Calculated properties

[r²SCAN] CdP4 (space group No. 14): mass density = 3.79 g/cm^3, cohesive energy E_c = 3.06 eV per atom [measured: density 3.9 g/cm³ (monoclinic)]
[r²SCAN] OsGd2 (space group No. 139): mass density = 10.69 g/cm^3, energy relative to the most stable decomposition products = 43 meV per atom, cohesive energy E_c = 5.54 eV per atom, total density of states (TDOS) at E_F = 0.43 per eV per atom
[r2SCAN+U] GaFeMgO4 (space group No. 74): mass density = 4.78 g/cm^3, energy relative to the most stable decomposition products = 38 meV per atom
[r²SCAN] Cu2LiAs2 (space group No. 12): mass density = 5.75 g/cm^3, energy relative to the most stable decomposition products = 14 meV per atom, cohesive energy E_c = 3.27 eV per atom, total density of states (TDOS) at E_F = 0.24 per eV per atom